DFT results

rhombohedral Zr₃Mo₃N₄ (space group R32, No. 155); HSE06 hybrid DFT; volume 12 Å^3/atom
tetragonal Mg₂Sc₂Ni (space group I4/mmm, No. 139), (001) biaxial strain, ε = -1%; r2SCAN meta-GGA; electronic DOS in a window of about ±0.2 eV centered on the Fermi energy 0.521 states/eV per atom; E_strain 0.791 meV/atom; half-trace of the in-plane stress tensor (compression negative) -0.477 GPa